First-principles data

oxygen vacancy with incorporated chlorine near the interface of amorphous SiO2 on amorphous InGaZnO4, model 2, at a depth of 5.7 Å in amorphous SiO2 from interface 1 by r²SCAN (remark: one site in one model; not checked against measurements) -> passivation energy with respect to molecular Cl2 for E_F at midgap of amorphous InGaZnO4 (exothermic < 0) -1.83 eV, energy change on passivation from HCl, evolving 1/2 H2, with the Fermi level at midgap of amorphous InGaZnO4 (exothermic < 0) -0.87 eV
near-interface O vacancy with Cl incorporated in an amorphous Al2O3/bixbyite In2O3(001) stack, at a depth of 5.2 Å in amorphous Al2O3 from interface 1 by HSE (remark: one site in one model; a nearby site is lower; a lower state of another sort isn't counted; a lower structure may be missing; not checked against measurements) -> passivation reaction energy with respect to Cl2 molecules, with the Fermi level at midgap of bixbyite In2O3 (negative = exothermic) -0.87 eV, passivation reaction energy (negative if exothermic) from HCl, releasing 1/2 H2 (Fermi level at mid-gap of bixbyite In2O3) 0.11 eV
As dangling bond (backed by one As, one Ga and one In) with added Cl near the interface of Al2O3 on As-terminated In0.5Ga0.5As(001), distance from interface 1 0.9 Å, within In0.5Ga0.5As, upper (001) face ending in As and adjoining Al2O3 by HISS (remark: one site in one model; the site was built around H, so may be tight; a lower structure may be missing; the passivant doesn't stay bonded at the defect; the defect moves or rebonds away from this site; not checked against measurements) -> passivation energy ΔE_pass w.r.t. molecular Cl2 at E_F − E_VBM = E_g/2 in In0.5Ga0.5As (< 0 if exothermic) -1.85 eV, passivation reaction energy (negative if exothermic) from HCl, releasing 1/2 H2 (Fermi level at mid-gap of In0.5Ga0.5As) -0.83 eV
near-interfacial V_O defect containing 2 added Cl atoms, a-HfO2 on a-In2O3, at a depth of 0.6 Å in amorphous In2O3 from interface 1 by HSE (remark: one site in one model; a lower structure may be missing; not checked against measurements) -> passivation energy with respect to molecular Cl2 for E_F at midgap of amorphous In2O3 (exothermic < 0) 1.05 eV, reaction energy of defect + 2 HCl → passivated defect + H2 (negative if exothermic), Fermi level at mid-gap of amorphous In2O3 3.01 eV
Si dangling bond (Si_3≡Si•) with added Cl near the HfO2/Si(001) interface, in the silicon layer, 0.7 Å away from interface 2 with HfO2, bottom (001) face by r²SCAN (remark: one site in one model; the site was built around H, so may be tight; a lower structure may be missing; the passivant also bonds to other atoms; not checked against measurements) -> passivation energy relative to Cl2 molecules (negative if exothermic) with the Fermi level at Si midgap -2.42 eV, defect passivation energy with HCl as the reactant and 1/2 H2 as the byproduct (Fermi energy at the center of the silicon bandgap, negative if exothermic) -1.45 eV
Si4O5N2 on Si(001), Si dangling bond (backed by three Si, a model of the Pb1 centre) with added Cl near the interface, 1.1 Å into the Si from interface 2 by HISS (remark: one site in one model; the site was built around H, so may be tight; a lower structure may be missing; not checked against measurements) -> passivation energy relative to Cl2 molecules (negative if exothermic) with the Fermi level at Si midgap -1.40 eV, defect passivation energy with HCl as the reactant and 1/2 H2 as the byproduct (Fermi energy at the center of the silicon bandgap, negative if exothermic) -0.38 eV
near-interfacial V_O defect with one Cl atom added, a-Al2O3 on a-InGaZnO4, at a depth of 1.5 Å in amorphous InGaZnO4 from interface 1 by HSE (remark: one site in one model; a nearby site is lower; a lower state of another sort isn't counted; a lower structure may be missing; not checked against measurements) -> passivation energy with respect to molecular Cl2 for E_F at midgap of amorphous InGaZnO4 (exothermic < 0) -0.88 eV, energy change on passivation from HCl, evolving 1/2 H2, with the Fermi level at midgap of amorphous InGaZnO4 (exothermic < 0) 0.10 eV
•Si≡C3 center with Cl added close to the SiO2/4H-SiC{0001} interface, in the 4H-SiC, 0.8 Å away from interface 1 with SiO2, Si face (0001) by HSE (remark: one site in one model; the site was built around H, so may be tight; a lower structure may be missing; not checked against measurements) -> passivation reaction energy referenced to Cl2 molecules, with the Fermi level at midgap of 4H-SiC (negative = exothermic) -1.40 eV, passivation reaction energy (negative if exothermic) from HCl, releasing 1/2 H2 (Fermi level at mid-gap of 4H-SiC) -0.42 eV
Ge dangling bond (Ge_3≡Ge•) with added Cl near the HfO2/Ge(001) interface, in the germanium layer, 0.6 Å away from interface 2 with HfO2, bottom (001) face by HISS (remark: one site in one model; the site was built around H, so may be tight; a lower structure may be missing; the passivant also bonds to other atoms; includes a wider rearrangement of the stack; not checked against measurements) -> passivation energy relative to Cl2 molecules (negative if exothermic) with the Fermi level at Ge midgap -2.26 eV, defect passivation energy with HCl as the reactant and 1/2 H2 as the byproduct (Fermi energy at the center of the germanium bandgap, negative if exothermic) -1.24 eV